Computed values

[r²SCAN+rVV10//rev-vdW-DF2] Mo(321): cyclo[C(CH2CH3)(O)CCHCHCHCH]* → cyclo[C(CH2CH3)(O)CCCHCHCH]* + H* (remark: not checked against measurements): reaction energy with each species adsorbed separately = -0.81 eV
[rev-vdW-DF2//r²SCAN+rVV10] SiOCH model surface of methylated a-SiO2 (2.8 Si-CH3/nm², 1.4 OH/nm²), reaction [C2H3O2]* + Hf(NMe2)4 → NMe2* + [C2H3O2]Hf(NMe2)3 (Hf(NMe2)4 = tetrakis(dimethylamido)hafnium) at a full inhibitor layer of acetic acid (bound by AcOH + OH* → C2H3O2* + H2O; 0.7 per nm²), simulation cell cross-section 1.45 nm² (remark: not checked against measurements; one patch of a glass that a learned potential made; the by-product is still bonded; the slab may have a lower form): ΔE_rxn from separated reactants to the byproduct-bound intermediate = -0.46 eV
[RPBE//rev-vdW-DF2] Ru(C2H5)* → Ru(CH3CH)* + H* on Ru(10-11) (remark: this method puts whole depositions too far uphill): reaction energy with each species adsorbed separately = 0.23 eV
[rev-vdW-DF2//r²SCAN+rVV10] Si(100) 2×1 with both atoms of every dimer bearing one Cl, etch step (*Si)2(*SiCl)GeCl + Cl(g) → Ge-Cl-Si, with the radical bridging the two atoms whose bond has parted (Cl• breaking the Ge-Si dimer bond, from the Ge side; Ge in place of the reacting Si atom), 1.18 nm^2 surface supercell (remark: not checked against measurements; its electronic state is in doubt; other bonds change too; without the halogen atom's spin-orbit coupling): reaction energy with the separated reactants as the zero of energy = -1.51 eV
[r²SCAN+rVV10//rev-vdW-DF2] CH2NH2* → CHNH2* + H* on Cu(111) (remark: not checked against measurements): reaction energy with each species adsorbed separately = 0.45 eV